Simulation summary

Crystal, Space group, Case, Functional, Remark, Result
Au₃Ag, Cmmm, "Ag-site Cu (Cu_{Ag}), 1 in 8", r2SCAN+SOC, -, N(E) within ~0.4 eV of EF 0.270 states/eV per atom
Sc2Ge3S3Te3, R3m, "P substituting for S (site 3 of 3), 16.7% P", rVV10, -, N(E) within ~0.4 eV of EF 0.350 states/eV per atom
NbRh, P2/m, "Rh-site Co (Co_{Rh}) (site 2 of 2), 1 in 12", HSE06, -, N(E) within ~0.4 eV of EF 0.633 states/eV per atom
WPt₂Cu, P4/mmm, "neutral O at an interstitial site (Oᵢ), 32-atom cell", PBEsol, -, N(E) within ~0.4 eV of EF 0.524 states/eV per atom
Sr₃Al₂SnO₉, P3̄m1, -, r2SCAN+D3(BJ), "doubtful: the average over energy may be far from the value at the Fermi level itself, and can even change the other way", N(E) within ~0.4 eV of EF 0.574 states/eV per atom
Ni₆AlTe₂, Cm, "neutral Ni antisite on the Te site (Ni_{Te}) (5-fold site), 36-atom cell", LDA, -, N(E) within ~0.4 eV of EF 1.089 states/eV per atom; total magnetic moment per cell 0.000 μB; max. atomic spin moment ms 0.000 μB
LaTa₂N₄, Cmcm, -, r2SCAN, -, N(E) within ~0.4 eV of EF 0.164 states/eV per atom
Hf5Mo5Ge6, P321, "neutral Mo vacancy (14-fold site), 32-atom cell", r2SCAN+SOC, -, N(E) within ~0.4 eV of EF 0.590 states/eV per atom
D022 NbAl3, I4/mmm, -, r2SCAN, -, N(E) within ~0.4 eV of EF 0.154 states/eV per atom
Cr₂Ir₉Ni, P4/mmm, -, SOGGA11, -, N(E) within ~0.4 eV of EF 0.998 states/eV per atom; degree of spin polarisation around EF 10.36 %; max. atomic spin moment ms 0.894 μB
BaBi₄O₆Br₂, I4/mmm, "neutral Bi-site vacancy (V_{Bi}) (site 2 of 2), 26-atom cell", HISS, -, N(E) within ~0.4 eV of EF 0.107 states/eV per atom
TiMo₅IrAg, Pmm2, -, HSEsol, -, N(E) within ~0.4 eV of EF 0.714 states/eV per atom
TiPt₂S₂Se₄, P3̄m1, "neutral Pt antisite on the Ti site (Pt_{Ti}), 36-atom cell", vdW-DF2, "doubtful: the average over energy may be far from the value at the Fermi level itself, and can even change the other way", N(E) within ~0.4 eV of EF 0.282 states/eV per atom
Nb₃Ir, Pm3̄n, "Ir-site Ag (Ag_{Ir}), 1 in 8", r2SCAN, -, N(E) within ~0.4 eV of EF 0.759 states/eV per atom
Ba₃ScPb₂O₉, P3̄m1, -, MS0, -, N(E) within ~0.4 eV of EF 0.657 states/eV per atom
CaMo₂O₄, Cmcm, "neutral Ca-site vacancy (V_{Ca}), 42-atom cell", r2SCAN, -, N(E) within ~0.4 eV of EF 0.277 states/eV per atom
MgPtTe, F4̄3m, "neutral Mg antisite on the Pt site (Mg_{Pt}), 24-atom cell", LDA, -, N(E) within ~0.4 eV of EF 0.290 states/eV per atom
Ba₂IrPt₃Ge₄, P4̄m2, -, HSE06, -, N(E) within ~0.4 eV of EF 0.443 states/eV per atom
TaZnAl₂, P4/mmm, -, WC, -, N(E) within ~0.4 eV of EF 0.443 states/eV per atom
CrCo₈, I4/mmm, "Co-site Zn (Zn_{Co}) (next to 11 Co and 1 Cr), 1 in 24", r2SCAN, "doubtful: the cells may be in different spin or electronic states, so their differences needn't come from the stated change", N(E) within ~0.4 eV of EF 0.854 states/eV per atom; degree of spin polarisation around EF -52.88 %; total magnetic moment per cell 36.89 μB; max. atomic spin moment ms 2.964 μB
MoPtNi₄, F4̄3m, "Ni-site Cu (Cu_{Ni}), 1 in 16", LDA, -, N(E) within ~0.4 eV of EF 1.006 states/eV per atom
RuCo₅Cu₂, P6̄m2, "Co-site Mn (Mn_{Co}) (site 2 of 3), 20% Mn", AM05, doubtful, N(E) within ~0.4 eV of EF 1.182 states/eV per atom; degree of spin polarisation around EF -13.86 %; total magnetic moment per cell 4.428 μB; max. atomic spin moment ms 1.506 μB
IrRh₆Zn, P4/mmm, -, MS2, -, N(E) within ~0.4 eV of EF 0.917 states/eV per atom
Sr₃InO, Pm3̄m, -, vdW-DF3-opt2, -, N(E) within ~0.4 eV of EF 0.685 states/eV per atom